| Formula | Space group | Method | Computed electronic gap between occupied and empty levels [eV] |
|---|---|---|---|
| monoclinic In6NP3As2 | Cm | vdW-DF2 | 0.000 |